Calculated properties

NbW3CN3 [Cm] | LDA | calculated band gap 0.00 eV
Ba2SrTi3O9 [Cmmm], -1.2% [100] uniaxial strain | AM05 | calculated band gap 1.69 eV